DFT results

We ran rVV10 on MoO$_{3}$-II (P2$_{1}$/m) and found that its lowest Γ-point phonon frequency excluding acoustic modes (imaginary reported as negative) is 91.94 1/cm.